Simulation summary

Calculations on the etch step (*O)3Si(NH2) + H2O(g) → (*O)3Si(OH) + NH3(g) (H2O replacing NH2) on α-cristobalite SiO₂(101) with 4.9 NH₂ per nm² (1.63 nm² cell) with HSE06-D3(BJ)//r²SCAN+rVV10 with a CCSD(T) cluster correction (remark: not checked against measurements; a better way to the gas may need less; the surface is metastable, as it has a lower form) yield a desorption energy of the gas-phase product of 0.26 eV. Calculations on the etch step (*N)2(*NH)Si(OH) + H2O(g) + NH3(g) → (*N)(*NH)Si(OH)2 + *NH + NH3(g) (H2O breaking the Si-N back bond (to *N), with NH3 as the proton's relay) on (0001)-oriented β-Si₃N₄ covered by NH₂ and NH species at respective areal densities of 6.0 and 6.0 per nm² (1.50 nm² cell) with HSE06-D3(BJ)//r²SCAN+rVV10 with a CCSD(T) cluster correction (remark: not checked against measurements; a better way to the gas may need less) yield a desorption energy of the gas-phase product of 0.30 eV.